Computed values

Al4Ti in Immm, #71
functional: GGA-PBE
average DOS within approximately ±0.4 eV of the Fermi level: 0.654 states/eV per atom

Al3Ag in P4/mmm, #123, (001) biaxial strain, ε_∥ = -1%
functional: TPSS
average DOS within approximately ±0.4 eV of the Fermi level: 0.317 states/eV per atom

ZrHfN2 in P3m1, #156
functional: MS2
average DOS within approximately ±0.4 eV of the Fermi level: 0.321 states/eV per atom

PtZrS2Se2 in P3m1, #156, bromine atom occupying a sulfur lattice site (Br_S) (next to 3 Zr), 1 out of 8
functional: DFT-LDA
average DOS within approximately ±0.4 eV of the Fermi level: 0.212 states/eV per atom